Calculated properties

Within mBJ, AgSrLaTeO₆ (F4̄3m, cubic) (using the AgBaLaTeO₆ cell parameters) is found to have a theoretical E_gap of 0.15 eV.
FePtNiGa (F4̄3m, cubic) was studied in MACE-MPA-0 (machine-learned potential), where its E_f equals -0.28 eV per atom.